DFT results

compound  space group  case  theory  result
Ca2IrH5  I4mm  on the lattice of Sr2IrH5  vdW-DF-C09  lowest optical phonon at the zone centre (negative if imaginary) 110.8 cm⁻¹
Hf3ZrC4  P-6m2  -  WC  density of states within about 0.2 eV of the Fermi level 0.149 states/eV per atom